Simulation summary

1. Si(001)-(2×1):H surface with SB steps of the rebonded type, bare only at the reaction site, reaction GeH4(g) → GeH3* + H* (dissociative adsorption) at two neighbouring rebonded atoms at a step's foot (bare Ge and bare Ge), A = 4.73 nm² per surface cell: transition-state theory on HSE06-D3(BJ)//r2SCAN+rVV10 (remark: r2SCAN+rVV10 missed its lab check on barriers) log10 of the rate constant of crossing the barrier in s⁻¹ (from the adsorbed state, 800 °C) 11.2, log10 of the rate constant of crossing the barrier in s⁻¹ (from the adsorbed state, 1000 °C) 11.3
2. α-cristobalite SiO2(101) with 4.9 single silanols per nm², reaction O-AlEt2* + H2O + H2O → O-AlEt(OH)* + C2H6 + H2O (co-reactant's ligand exchange; following O-H* + AlEt3 → O-AlEt2* + C2H6; the grafted Al is bonded to one O and one OH of the surface), 1.63 nm² cell: transition-state theory on rev-vdW-DF2//r2SCAN+rVV10 (remark: r2SCAN+rVV10 missed its lab check on barriers) log10 of the rate constant of crossing the barrier in s⁻¹ (from the adsorbed state, 100 °C) 4.6, log10 of the rate constant of crossing the barrier in s⁻¹ (from the adsorbed state, 200 °C) 6.1, log10 of the rate constant of crossing the barrier in s⁻¹ (from the adsorbed state, 300 °C) 7.1, log10 of the rate constant of crossing the barrier in s⁻¹ (from the adsorbed state, 400 °C) 7.8
3. hydrogen-terminated Si(111) surface with one H atom bonded to each topmost Si, reaction Si-H* + InMe3 → Si-InMe2* + CH4 (ligand exchange on a hydrogen-ended surface), in-plane supercell area of 1.15 nm²: transition-state theory on HSE06-D3(BJ)//r2SCAN+rVV10 (remark: not checked against measurements) log10 of the rate constant of crossing the barrier in s⁻¹ (from the adsorbed state, 300 °C) 1.5, log10 of the rate constant of crossing the barrier in s⁻¹ (from the adsorbed state, 400 °C) 3.0